Q: What does DFT-r2SCAN give for CoSi2 (fluorite, C1), Σ11 (113)[1-10] symmetric tilt GB, Ta on Co site (solute on the Co site 1.3 Å away from the interface plane, boundary area of 0.94 nm² per solute atom) (remark: not checked against measurements)?
A: The segregation energy from a substitutional site in bulk CoSi2 (negative if bound) is -1.65 eV.